Within DFT-PBEsol, B<sub>3</sub>P<sub>2</sub>Sb [Imm2, no. 44] (at 2 GPa) is found to have a lowest optical phonon at the zone centre (negative if imaginary) of 170.2 cm⁻¹, a mean lattice thermal conductivity at 300 K of 151.8 W/(m K) and a mean lattice thermal conductivity at 300 K with a single isotope of each element of 168.9 W/(m K).

Within DFT-PBEsol, MnCoZn<sub>4</sub> [P4/mmm, no. 123] (-3% uniaxial strain along [100]) is found to have a lowest optical phonon at the zone centre (negative if imaginary) of 82.12 cm⁻¹.

Within evGW0@PBEsol, CaTl2I4 [C2/m] (-3.6% uniaxial strain along [010], other dimensions held) is found to have a computed smallest direct gap of 3.942 eV.

K<sub>6</sub>B<sub>2</sub>As<sub>3</sub>P [P1, no. 1] was studied in MACE-MPA-0 (machine-learned potential), where its energy of formation equals -0.37 eV/atom.

Within DFT-r2SCAN, C40 TaGe<sub>2</sub> (at 20 GPa) is found to have a lowest optical phonon at the zone centre (negative if imaginary) of 82.16 cm⁻¹.

Within DFT-HSE06, NaInSnF<sub>6</sub> [P312, no. 149] (+1% biaxial strain in the (0001) plane) is found to have a lowest optical phonon at the zone centre (negative if imaginary) of 47.22 cm⁻¹.

Within DFT-r2SCAN, Zr4SnC2As [P-6m2] is found to have a volume of 17.3 Å³/atom.

YRuAl<sub>2</sub> [Cmcm, no. 63] was studied in PET-OMat-S (machine-learned potential) (remark: without LO-TO splitting), where its top optical phonon equals 327 cm-1.

Within DFT-HSE06, Sr<sub>2</sub>Cu<sub>2</sub>Zn [Immm, no. 71] is found to have a density of states within about 0.2 eV of the Fermi level of 0.457 states/eV per atom.

Within DFT-r2SCAN, ZrTa2Mo [P4/mmm] is found to have a resistivity times mean free path, ρλ (in the basal plane) of 6.189 10⁻¹⁶ Ω m² and a resistivity times mean free path, ρλ (along c) of 11.03 10⁻¹⁶ Ω m².

Within revTPSS, GaAl<sub>3</sub>Sb<sub>3</sub>As [Pmm2, no. 25] is found to have a computed smallest direct gap of 0.656 eV.

Within DFT-PBEsol, ScPd4AlGa2 [P4/mmm] is found to have an elastic constant C33 of 171.0 GPa, an elastic constant C44 of 71.05 GPa, a Poisson's ratio (Hill average) of 0.379, a longitudinal speed of sound in a polycrystal of 4.870 km/s, a transverse speed of sound in a polycrystal of 2.152 km/s and an elastic Debye temperature of 294.0 K.